GaSe-like AlS monolayer supported by a monolayer of polar α-phase In$_2$Se$_3$, 2×2 on √3×√3 cells, rotated by 30°, the polar layer strained to fit, as the polar layer's dipole switches from away from GaSe-type AlS to toward it | optB86b-vdW (remark: not checked against measurements; sensitive to the choice of valence shells) | change in energy: 0.51 meV/Å²
HfSe$_2$(1L)/Al$_2$Se$_3$(1L) stack (polar Al$_2$Se$_3$, α-In$_2$Se$_3$ prototype), 1x1 on 1x1, misfit strain in the polar layer, difference between its polarization states, P toward HfSe$_2$ minus P away | r2SCAN+rVV10 (remark: not checked against measurements; rough, as the gap is nearly or fully closed) | change in energy: 0.45 meV/Å² | change in the electrostatic potential step (vacuum above minus below): 3.834 V | change in the valence band offset (HfSe2's edge minus the polar layer's): -1.904 eV | change in the conduction band offset (HfSe2's edge minus the polar layer's): -1.789 eV | change in the mean electrostatic potential at HfSe2's atoms relative to the polar layer's: 1.886 V